Computed values

- α-cristobalite SiO2(101) with 4.9 single silanols per nm², O atom (in a molecule with no bond to the surface; bonded to H and C; accepting 2 H bonds from O, donating an H bond to O) of intact adsorbed MeOH, coverage 0.61 per nm²: HSE06 ΔSCF on r2SCAN+rVV10 geometries (remark: its lab check passed, but had no case like this) O 1s binding energy (referenced to the vacuum level of the adsorbate-free surface, calibrated to one measured line) 539.12 eV, XPS chemical shift of O 1s from the substrate component 1.17 eV